Calculated properties

Compound & Symmetry & Method & Electronic density of states near the Fermi level (within about 0.2 eV) [states/eV per atom] & Spin polarization ratio near the Fermi energy [%] & Maximum spin magnetic moment on a single atom [Bohr magnetons] \\
\hline
Hf2S4Se2V & C2/m & r²SCAN+D3(BJ) & 0.221 & 74.95 & 1.179 \\